| formula | system | theory | remark | out-of-plane IR intensity per cell [km/mol] |
|---|---|---|---|---|
| a-SiO$_2$ surface at a coverage of 4.1 OH/nm² | band of the antisymmetric deformation of CH3 bonded to Si (4 modes per cell) at the reacting site after the step O-H* + SiMe3(OMe) → O-SiMe2(OMe)* + CH4, 1.5 nm² cell | rev-vdW-DF2 | not checked against measurements; one small patch, and a learned potential made the glass; the product may have lower forms | 6.1 |